First-principles data

Compound & Space group & Case & Method & Remark & Result \\
\hline
BeO:Zn (8.33 cat%), layered hexagonal structure with the layers fixed flat & - & stress-free, one quasi-random Be44Zn4O48 cell & r²SCAN & not checked against measurements & a-axis length 2.733 Å; lattice constant c 5.328 Å \\
Mo2N & I41/amd & Fe(Mo) & r²SCAN & - & Fe Bader charge 0.64 e; atomic magnetic moment of iron 2.97 μB; relaxation volume -1.5 Å3; shortest Fe-N interatomic distance 2.09 Å \\
β-Ga2O3 & - & Li(Ga)-Ti(Ga) associate, charge +2, spin 3/2, on the Ga site with 4 O at a mean 1.84 Å and the Ga site with 6 O at a mean 2.00 Å, about Cs symmetry, nucleus: O with 1 Li at 1.89 Å and 2 Ga at 1.89 to 2.01 Å, 2.99 Å from the atom with the most spin, mean of 2 alike & PBEsol on HSE06 geometries & the ground state is unsure & isotropic hyperfine interaction with the oxygen-17 nucleus -11.0 MHz; A_dip(¹⁷O) (A∥ = A_iso + 2A_dip) -31.9 MHz; CQ(¹⁷O) -7.92 MHz; spin-up minus spin-down electron count in the atom's Voronoi cell 0.638 electrons \\
low-density amorphous InGaZnO4 (5.24 g/cm³) & - & nearest metal to an H on metal at an O vacancy holding one H (charge -1; with two electrons trapped on metals) & LAK on r2SCAN geometries & such values missed their lab check; a learned potential made the glass; some sites may ionize in a larger cell; some sites include a lasting rearrangement of the glass; most sites are probably less stable than at charge +1 & mean absolute ⁷¹Ga quadrupolar coupling constant C_Q over 16 sites where that atom is Ga 16.8 MHz; minimum absolute ⁷¹Ga quadrupolar coupling constant C_Q among 16 sites where that atom is Ga 4.8 MHz; ⁷¹Ga QCC magnitude (C_Q), max. of 16 sites where the metal is Ga 30.6 MHz; 1σ site-to-site scatter of the unsigned ⁷¹Ga quadrupole coupling C_Q (e²qQ/h) for 16 sites where the atom in question is Ga 7.3 MHz; mean ⁷¹Ga NQCC magnitude C_Q, averaged over the 13 sites bonded to 3 O and 1 H 17.5 MHz \\
ZrF4 + Si2Cl6 → Zr(SiCl3)F3 + SiCl3F (silylation, gas phase) & - & - & PBE0-D3(BJ)//ωB97X-D3(BJ) & not checked against measurements; an atom bridges the metal and another atom in the product & enthalpy change of the reaction at 298 K 80.3 kJ mol⁻¹ \\
pristine Rh(111) slab & - & band of the umbrella of CH3 bonded to two Rh (mixed with the antisymmetric deformation of CH3 bonded to two Rh; one mode per cell) at the reacting site after the step AlMe3 → AlMe2* + Me*, 1.0 nm² cell & GGA-PBEsol & not checked against measurements; the product may have lower forms & integrated IR absorption intensity per cell, polarised along the surface normal 1.9 km/mol \\
α-cristobalite SiO2(101) with a single-silanol density of 4.9 nm⁻² & - & band of the antisymmetric C-H stretch of CH3 bonded to Si (6 modes per cell) at the reacting site after the step O-H* + SiMe3(NMe2) → O-SiMe3* + HNMe2, 1.6 nm² cell & GGA-PBEsol & the product may have lower forms & ⟨d⟩ of the stretching bonds 1.104 Å \\
CH4 adsorbed on Si-terminated IrSi(011) (axes b < a < c) precovered with 8.9 CH3 per nm² & - & 1.57 nm² cell & r2SCAN+rVV10//rev-vdW-DF2 & the same calculation in rev-vdW-DF2 missed its lab check on clean surfaces; the layer rearranges into a lower form than its reference & adsorption energy E_ads (negative = bound) -0.14 eV; ΔΔE_ads vs. clean surface (positive = weaker binding) 0.05 eV \\
hydroxylated monoclinic ZrO2(001), with 7.5 bridging OH per nm² & - & N atom (in C8H26HfN4; bonded to H, 2 C and Hf) of reacted Hf(NMe2)4 (turned into C8H26HfN4 (with H2 from the slab, on O)), coverage 0.93 per nm² & r2SCAN on r2SCAN+rVV10 geometries & other products may be lower & Bader charge on N in the ground state -1.21 e; Bader charge on N in the core-hole state, including the charge of the hole -1.22 e; adsorbate Bader electron gain in the core-hole state (overstates charge transfer) 0.12 \\
complex of one oxygen vacancy and 2 fluorine atoms near the interface of amorphous Al2O3 with the β-Ga2O3(-201) substrate & - & 1.1 Å into the β-Ga2O3 from interface 1 & HISS & one site in one model; shallow levels aren't counted; includes a wider rearrangement of the stack & stable charge with the Fermi level at the VBM of β-Ga2O3 2 e; ground-state charge q at the n-type limit (EF = CBM) of β-Ga2O3 0.00 e \\
AlSb (space group F-43m) doped with 5.4×10²⁰ cm⁻³ Mg occupying 3.12% of the Al sublattice & - & periodic array of neutral dopants, at the undoped r2SCAN+rVV10 lattice, no spin-orbit coupling & LAK on r2SCAN geometries & not checked against measurements & calculated bandgap of the undoped material 1.645 eV \\
Pd & Fm-3m & P bound to a monovacancy, P next to 8 Pd, including the vacancy's formation, P taken from PH3 with release of H2 & PBEsol on rescaled r2SCAN geometries & not checked against measurements; run without spin, though r2SCAN would give the crystal moments & dissolution energy neglecting zero-point vibrations -1.23 eV; zero-point-corrected dissolution energy (zero-point term from r²SCAN) -1.43 eV \\
clean (110) facet of RuO2 & - & ordered monolayer of the alcohol C8H18O (R-OH → RO* + H*, R = octyl, H* on a surface anion), 2.55 molecules per nm², 1 per cell & r2SCAN+rVV10 on rev-vdW-DF2 geometries & not checked against measurements; r2SCAN+rVV10's magnetism here may be an artefact & WF of the uncoated surface 5.60 eV \\
Rh interstitial in a-ZrO2 & - & charge +3, Fermi level at mid-gap, mean over cells' lowest sites & HSE06 on r2SCAN geometries & not checked against measurements; a learned potential made the glass & incorporation energy relative to an isolated Rh atom -3.51 eV \\
single Mn adatom at a type-A step edge (square microfacet) of Au(111) & - & - & RPBE & the same calculation in r2SCAN+rVV10 missed its lab check on metal adatoms & ΔE_ads at the bottom of the step, from the free atom (negative for exothermic adsorption) -2.950 eV \\
reaction Ru(EtCp)2* → Ru(EtCp)* + (EtCp)* on Al-terminated RuAl(100) precovered with 13.6 H per nm² & - & 1.61 nm² cell & harmonic transition-state theory on rev-vdW-DF2 & this method missed its lab check on clean surfaces' barriers; DFT didn't follow the whole path; may be too fast, as any rise to the separated fragments isn't counted & log10 k_fwd (s⁻¹) at 200 °C -0.9; log10 k_fwd (s⁻¹) at 300 °C 1.4; log10 k_fwd (s⁻¹) at 400 °C 3.0 \\
rutile TiO2 & P42/mnm & Sn on Ti's site & DD-RSH-CAM & this charge state isn't settled & dNN(Sn–O) at q = +2 1.93 Å; Sn displacement from the ideal lattice site, charge state +2 0.29 Å \\
monoclinic HfO2 & P21/c & Sr(Hf)-W(Hf) associate, charge -1, spin 1/2, about C1 symmetry, nucleus: Hf with 7 O at 2.06 to 2.26 Å, 3.45 Å from the atom with the most spin & HSE & - & spin-up minus spin-down electron count in the atom's Voronoi cell 0.003 electrons; integrated d spin density inside the atomic PAW sphere 0.002 electrons \\
bare (10-10) face of GaN & - & surface N atom (bonded to 3 Ga, and to C of the adsorbate; 0.1 Å above the adsorbate-free surface's top heavy atom) beside intact adsorbed hexafluoroacetylacetone (enol), coverage 1.01 per nm² & HSE06 ΔSCF on r2SCAN+rVV10 geometries & its lab check passed, but had no case like this; at best metastable, as a reacted form is lower & N 1s core-level binding energy (CLBE, from the surface's pre-adsorption vacuum level, aligned to one measured peak) 402.58 eV; ΔEB(N 1s) relative to the substrate line 0.79 eV \\
cubic zinc-blende AlN with 16.7% of the cations substituted by In and 16.7% by Gd & - & stress-free, one quasi-random Al32In8Gd8N48 cell & GGA-PBEsol & not checked against measurements & relative energy with respect to the wurtzite phase 39.0 meV per formula unit \\
solid Gd(C5Me5)2(C6H8N) (C6H8N has SMILES Cc1ccc(C)[n-]1) & - & molecular crystal, space group P21/c, 4 formula units per primitive cell, hypothetical packing copied from the Y analogue & r2SCAN-D4//rev-vdW-DF2 & the same calculation in rev-vdW-DF2 missed its lab check on differences between like compounds & static sublimation energy without vibrational contributions 133.2 kJ mol⁻¹; heat of sublimation at 298 K (approximated as static energy − 2RT) 128.2 kJ mol⁻¹; D4 contribution to ΔE_sub (static) 91.5 kJ mol⁻¹ \\
P in place of one Si atom 0.7 Å below the Si/Ti-terminated TiSi(210) surface & - & axes b < c < a & BEEF-vdW on rescaled rev-vdW-DF2 geometries & the same calculation in rev-vdW-DF2 missed its lab check on pure metals & substitutional incorporation energy (P source: gaseous PH3 minus 3/2 H2, Si sink: crystalline Si) -0.87 eV; seg. energy (ref. like site at depth 5.0 Å, negative favors this site) -0.25 eV \\
zinc-blende SiGe & F-43m & P on Ge's site next to P on Si's site, an ordered alloy, charge +1, spin 1/2, about C3v symmetry, nucleus: Ge with 4 Si at 2.40 Å, 6.19 Å from the atom with the most spin, mean of 3 alike & r2SCAN on HSE06 geometries & rough, as it's sensitive to the k-mesh; the isotropic part lacks core polarization & ⁷³Ge Fermi contact hyperfine interaction -9.78 MHz; anisotropic ⁷³Ge hyperfine coupling constant b (A∥ = a + 2b) -0.69 MHz \\
Si3N4/GaN (polar faces) & - & Si dangling bond (backed by three N) (charge +1; 4.9 Å into the amorphous Si3N4 from the interface at the N face (000-1) of GaN; nearest its centre are Si at 0.0 Å, N at 1.6 Å and N at 1.6 Å) in a stack & PBEsol on HSE06 geometries & atoms' shifts narrowly missed their lab check; one small model of the interface & defect-induced initial-state N 1s core-level shift for one atom 2.7 Å from the defect center 0.76 eV; defect-induced initial-state Si 2p core-level shift for one atom 2.8 Å from the defect center 0.55 eV; initial-state ΔBE(Si 2p) due to the defect (single atom, lower ΔBE of 2 site types 2.9 Å from defect center) 0.66 eV; initial-state contribution to the defect-induced Si 2p binding-energy shift ΔEB of an individual atom 2.9 Å from the defect center (algebraically higher of 2 distinct shifts at that distance) 0.74 eV; defect-induced initial-state N 1s core-level shift for one atom 3.0 Å from the defect center 0.57 eV; defect-induced initial-state N 1s core-level shift for one atom 3.1 Å from the defect center 0.56 eV \\
Si_C near the interface of 4H-SiC(11-20) capped with nitrided SiO2 & - & 2.1 Å into the 4H-SiC from interface 2, at a site bonded to 4 Si & TASK & one site in one model; the same calculation in HSE06 missed its lab check & effective correlation energy U_eff at charge state +1 0.68 eV \\
the gas-phase dissociative electron attachment e⁻ + Ti(NMe2)3(SMe) → Ti(NMe2)3 + SMe⁻ & - & - & ωB97M-V//ωB97X-D3(BJ) & not checked against measurements & thermodynamic threshold (T = 0 K) 1.44 eV \\
anatase-type TiO2 containing 1 interstitial H and 1 Ti-site Er for every 16 formula units & - & lowest arrangement found, stress-free, space group Pm, the ideal anatase cell's axes a ≤ b & GGA-PBEsol & the same calculation in r2SCAN+rVV10 missed its lab check & soft-mode frequency along the a axis 234 cm^-1; soft-mode frequency along the b axis 227 cm^-1; soft-mode frequency along the c axis 270 cm^-1; Δε_soft/ε_ion along a 0.51; fraction of the b-axis ionic permittivity due to the soft mode 0.11; relative weight of the soft mode in the phonon part of the permittivity (E ∥ c) 0.11 \\
Mg on Ga's site with added H near the interface of pseudomorphic Al0.25Ga0.75N on GaN(0001) & - & 3.7 Å into the GaN from interface 1, the Ga face, (0001), of GaN against Al0.25Ga0.75N & HSE & one site in one model; not checked against measurements & energy released on binding a free H atom, with the defect in charge state 0 both before and after 3.85 eV; binding energy with respect to free atomic hydrogen (positive if favorable) for a Fermi level at the GaN valence band edge 3.85 eV; hydrogen binding energy referenced to the isolated atom (Fermi energy at the center of the GaN bandgap, positive if favorable) 2.32 eV; H binding energy relative to the gas-phase atom (positive when bound, electron chemical potential at the GaN CBM) 0.72 eV \\
HfO2/SiO2 on strained Si0.75Ge0.25(001) lattice-matched in plane to Si & - & Si atom (bonded to 2 H at 1.48 to 1.49 Å, 1 O at 1.64 Å and 1 Ge at 2.39 Å; bonded to the added H; 0.1 Å into the amorphous SiO2 from the Si0.75Ge0.25/SiO2 interface at the channel's lower face) at interstitial H (charge +1; 1.4 Å into the amorphous SiO2 from the Si0.75Ge0.25/SiO2 interface at the channel's lower face) in a stack & r2SCAN ΔSCF on HSE06 geometries & atoms' shifts narrowly missed their lab check; one small model of the interface; the alloy is an ordered stand-in; not converged with the cell's size; the frozen core made Si's shifts 12% too large in test molecules & Si 2p binding energy shift with respect to the same atom without the defect 0.24 eV \\
(111) facet of MgO, hydroxylated to 13.1 bridging OH per nm² & - & Si atom (bonded to 2 H and 2 Cl, and to O of the surface) of intact adsorbed SiH2Cl2, coverage 1.09 per nm² & PBEsol ΔSCF on r2SCAN+rVV10 geometries & its lab check passed, but had no case like this; at best metastable, as a reacted form is lower; a bond of the surface opens & Si 2p3/2 core-level binding energy (CLBE, from the surface's pre-adsorption vacuum level, aligned to one measured peak) 104.79 eV \\
Ti(CH3)Cl3* dissociation to Ti(CH3)Cl2* and Cl* on C54-phase TiSi2(131) with mixed Si/Ti termination (indexed with a < b < c) & - & - & rev-vdW-DF2 & this method puts whole depositions too far uphill & ΔE_rxn (species adsorbed separately) -0.88 eV \\
the reactant complex of the gas-phase oxidative addition Rh(MeCp) + PH3 → RhH(MeCp)(PH2) & - & triplet & PBE0-D3(BJ)//ωB97X-D3(BJ) & not checked against measurements & H − H(separated reactants) at 298 K -163.0 kJ mol⁻¹ \\